Compound & Symmetry & Functional & Result \\
\hline
orthorhombic NbZrTi$_{2}$As$_{2}$ & Cmcm, No. 63 & GGA-PBEsol & D(E) averaged from about 0.4 eV below to about 0.4 eV above E$_{F}$ 0.695 states/eV per atom; Hill shear modulus 73.56 GPa; VRH Young's modulus 191.6 GPa; maximum phonon frequency at Γ (simulation cell) 363.2 1/cm; VRH Poisson's ratio 0.302; polycrystalline longitudinal elastic wave velocity v$_{l}$ 6.003 km s⁻¹ \\
monoclinic ordered PtTe$_{0.375}$Se$_{0.625}$ & Cm, No. 8 & r²SCAN+D3(BJ) & D(E) averaged from about 0.4 eV below to about 0.4 eV above E$_{F}$ 0.444 states/eV per atom; ΔH$_{mix}$ relative to PtTe (R$\bar{3}$m) and PtSe (R$\bar{3}$m) -1.693 meV atom⁻¹ \\
monoclinic HfTaSnSe$_{6}$ & Cm, No. 8 & BEEF-vdW & D(E) averaged from about 0.4 eV below to about 0.4 eV above E$_{F}$ 0.300 states/eV per atom \\
Ti3Ta3GeSi2 & P-62m & HSE & D(E) averaged from about 0.4 eV below to about 0.4 eV above E$_{F}$ 0.548 states/eV per atom; Hill shear modulus 99.11 GPa; VRH Young's modulus 253.7 GPa; elastic stiffness coefficient c$_{11}$ 320.5 GPa; elastic stiffness coefficient c$_{12}$ 114.7 GPa; elastic stiffness coefficient c$_{13}$ 147.2 GPa \\